Simulation summary

| Compound | Space group | System | measured | Theory | Energy of formation [eV/atom] |
|---|---|---|---|---|---|
| Fe<sub>3</sub>Te | Immm | - | - | r2SCAN+rVV10 | 0.0 |
| CuAu<sub>3</sub>S<sub>2</sub> | C2/m | - | - | r2SCAN meta-GGA | -0.1 |
| CsNiSn<sub>2</sub>O<sub>6</sub> | C2/m | - | - | r2SCAN meta-GGA | -1.6 |
| Ca<sub>2</sub>Au<sub>2</sub>ZnAs | Pmc2<sub>1</sub> | spin polarization neglected | - | r2SCAN meta-GGA | -0.8 |
| Hg<sub>4</sub>SF<sub>2</sub> | C2 | - | - | r2SCAN+D4 | -0.8 |
| La5Sn3 | I4/mcm | - | - | DFT (PBE) | -0.7 |
| Mn<sub>2</sub>IrPt | I4/mmm | - | - | r2SCAN meta-GGA | -0.6 |
| D019 MgCd<sub>3</sub> | - | - | formation enthalpy = -20.8 kJ/mol for MgCd3, or -0.0538 eV/atom (298 K) | r2SCAN meta-GGA | -0.1 |
| Ta<sub>2</sub>Fe<sub>3</sub>Co | P6<sub>3</sub>/mmc | - | - | r2SCAN meta-GGA | -0.1 |
| CrO(SO4) | Cm | - | - | r2SCAN+U | -1.7 |
| Zr3Ti2Zn3 | P63/mcm | - | - | r2SCAN meta-GGA | -0.2 |
| Cs<sub>3</sub>TlF<sub>6</sub> | I4/mmm | - | - | r2SCAN meta-GGA | -2.6 |